First-principles data

* C-doped Pca2₁ ZrO₂ with C substituting on 1.56% of the anion sublattice and compensating O vacancies on 1.56% of O sites, zero stress, Zr₃₂CO₆₂ supercell, homogeneous polarization switching via the tetragonal phase: DFT-LDA (remark: the same calculation in r2SCAN+rVV10 missed its lab check; real films switch at far lower fields) homogeneous-switching coercive field from the path's steepest slope, forward 7.3 MV/cm, intrinsic coercive field for backward switching, from the steepest slope of the energy path 7.3 MV/cm
* polar orthorhombic (Pca21) HfO2 with Sr on 6.25% of the cation sites and compensating vacancies on 3.12% of the O sites, (111) film at -2% biaxial strain, one quasi-random Hf30Sr2O62 cell, uniform polarization reversal with oxygen crossing the cation planes, through Pbcm: GGA-PBEsol (remark: the same calculation in r2SCAN+rVV10 missed its lab check; real films switch at far lower fields) homogeneous-switching coercive field from the path's steepest slope, forward 16.1 MV/cm, intrinsic coercive field for backward switching, from the steepest slope of the energy path 18.9 MV/cm
* Be-doped polar orthorhombic Hf₀.₅Zr₀.₅O₂ (Pca2₁) with Be on 3.12% of cation sites and charge-compensating vacancies on 1.56% of O sites, (001) thin film, in-plane biaxial strain +2%, one Zr₁₆Hf₁₅BeO₆₃ quasirandom supercell, homogeneous ferroelectric switching along the Pbcm path in which O²⁻ penetrates the cation planes: r²SCAN+rVV10 (remark: this method missed its lab check; real films switch at far lower fields) homogeneous-switching coercive field from the path's steepest slope, forward 14.3 MV/cm, intrinsic coercive field for backward switching, from the steepest slope of the energy path 14.0 MV/cm
* polar o-phase of Hf₀.₅Zr₀.₅O₂ (Pca2₁), (101)-oriented film at -3% epitaxial strain, biaxial, one Hf₁₆Zr₁₆O₆₄ special quasirandom structure, uniform switching in which polar layers become spacers and vice versa: r²SCAN+rVV10 (remark: this method missed its lab check; probably an upper bound; real films switch at far lower fields) homogeneous-switching coercive field from the path's steepest slope, forward 18.7 MV/cm, intrinsic coercive field for backward switching, from the steepest slope of the energy path 9.1 MV/cm
* strontium- and germanium-codoped wurtzite AlN, with 4.17% and 4.17% of cation sites occupied, respectively, stress-free, single Al₄₄Sr₂Ge₂N₄₈ special quasirandom structure, collective polarization reversal through the hexagonal-BN-like intermediate: r2SCAN meta-GGA (remark: the same calculation in r2SCAN+rVV10 missed its lab check; real films switch at far lower fields) homogeneous-switching coercive field from the path's steepest slope, forward 35.4 MV/cm, intrinsic coercive field for backward switching, from the steepest slope of the energy path 36.2 MV/cm
* polar orthorhombic (Pca21) HfO₂ with Sr on 3.12% of the cation sites and W on 3.12% of the cation sites, zero external stress, single Hf₃₀SrWO₆₄ SQS cell, concerted ferroelectric switching via tetragonal geometry: r²SCAN+rVV10 (remark: this method missed its lab check; probably an upper bound; the tetragonal structure is distorted; real films switch at far lower fields) homogeneous-switching coercive field from the path's steepest slope, forward 13.0 MV/cm, intrinsic coercive field for backward switching, from the steepest slope of the energy path 15.2 MV/cm
* cation–anion codoped Pca2₁ ZrO₂ (La on 6.25% of cation sites, Cl on 3.12% of anion sites), zero external stress, single Zr₃₀La₂O₆₂Cl₂ SQS cell, concerted ferroelectric switching by O migration across the cation layers via Pbcm: r2SCAN meta-GGA (remark: the same calculation in r2SCAN+rVV10 missed its lab check; real films switch at far lower fields) homogeneous-switching coercive field from the path's steepest slope, forward 13.2 MV/cm, intrinsic coercive field for backward switching, from the steepest slope of the energy path 11.6 MV/cm
* La-doped polar orthorhombic HfO₂ (Pca2₁) with La on 6.25% of cation sites and charge-compensating vacancies on 1.56% of O sites, (111)-oriented film at +2% epitaxial strain, biaxial, one Hf₃₀La₂O₆₃ special quasirandom structure, uniform switching in which polar layers become spacers and vice versa: r2SCAN meta-GGA (remark: the same calculation in r2SCAN+rVV10 missed its lab check; another path to the same state is lower; real films switch at far lower fields) homogeneous-switching coercive field from the path's steepest slope, forward 8.4 MV/cm, intrinsic coercive field for backward switching, from the steepest slope of the energy path 10.1 MV/cm
* polar orthorhombic (Pca21) HfO2 with La on 6.25% of the cation sites and Ta on 6.25% of the cation sites, (001) film at -2% biaxial strain, one quasi-random Hf28La2Ta2O64 cell, uniform polarization reversal with the polar and spacer layers swapping roles: DFT-LDA (remark: the same calculation in r2SCAN+rVV10 missed its lab check; real films switch at far lower fields) homogeneous-switching coercive field from the path's steepest slope, forward 14.1 MV/cm, intrinsic coercive field for backward switching, from the steepest slope of the energy path 15.5 MV/cm
* wurtzite AlN:Zr with 6.25% cation-site substitution and 2.08% of cation sites vacant for charge compensation, (0001) film, +2% biaxial strain, Al₄₄Zr₃N₄₈ SQS cell, homogeneous polarization switching via the h-BN-like structure: r2SCAN meta-GGA (remark: the same calculation in r2SCAN+rVV10 missed its lab check; real films switch at far lower fields) homogeneous-switching coercive field from the path's steepest slope, forward 22.7 MV/cm, intrinsic coercive field for backward switching, from the steepest slope of the energy path 22.7 MV/cm
* Mg-doped polar orthorhombic Hf₀.₅Zr₀.₅O₂ (Pca2₁) with Mg on 6.25% of cation sites and charge-compensating vacancies on 3.12% of O sites, (001)-oriented film at 0% epitaxial strain, biaxial, one Hf₁₅Zr₁₅Mg₂O₆₂ special quasirandom structure, uniform switching through the t-phase: r2SCAN meta-GGA (remark: the same calculation in r2SCAN+rVV10 missed its lab check; the tetragonal structure is distorted; real films switch at far lower fields) homogeneous-switching coercive field from the path's steepest slope, forward 10.7 MV/cm, intrinsic coercive field for backward switching, from the steepest slope of the energy path 8.5 MV/cm
* polar orthorhombic (Pca21) Hf0.75Zr0.25O2 with Ti on 3.12% of the cation sites, stress-free, one quasi-random Hf23Zr8TiO64 cell, uniform polarization reversal with oxygen crossing the cation planes, through Pbcm: GGA-PBEsol (remark: the same calculation in r2SCAN+rVV10 missed its lab check; real films switch at far lower fields) homogeneous-switching coercive field from the path's steepest slope, forward 16.3 MV/cm, intrinsic coercive field for backward switching, from the steepest slope of the energy path 16.3 MV/cm